crystal, symmetry, system, functional, remark, mean distance to the nearest neighbour [Å], mean distance from the Br site to its 6 nearest neighbours [Å]
SrTlO6Br, P312, on the lattice of SrTlO6I, HSE, doubtful: two programs disagree under PBEsol, 1.939, 1.796